Simulation summary

crystal, method, result
reaction Ti(N(CH3)2)2(NH2)Cl* → Ti(N(CH3)2)2(HCl)(NH)* on N/Ti-terminated TiN(100), rev-vdW-DF2, "transition-state N–H bond length for the bond being broken 2.90 Å; length of the forming Cl-H bond in the transition state 1.30 Å; magnitude of the imaginary vibrational wavenumber at the saddle point, slab kept rigid 207 1/cm; net charge on the adsorbate at the saddle point (Bader partitioning) -0.38 e; ZPE correction to the forward barrier -0.23 eV"
dissociation of CH2NH2* into CH2NH* and H* on N-terminated ε-TaN(10-11), rev-vdW-DF2, "transition-state N–H bond length for the bond being broken 1.32 Å; magnitude of the imaginary vibrational wavenumber at the saddle point, slab kept rigid 1470 1/cm; net charge on the adsorbate at the saddle point (Bader partitioning) -0.46 e; ZPE correction to the forward barrier -0.18 eV"